Simulation summary

Formula; Symmetry; System; Method; Distance H···O (to the nearest acceptor that the O-H faces) [Å]; Distance O···O (to the nearest acceptor that the O-H faces) [Å]; Angle O-H···O (to the nearest acceptor that the O-H faces) [degrees]
ZrSiO4; I41/amd, no. 141; nearest-neighbor V_Zr–H_i pair, charge -3, C1 symmetry, atom: the defect's H, with 1 O as neighbours; r²SCAN; 2.15; 2.91; 133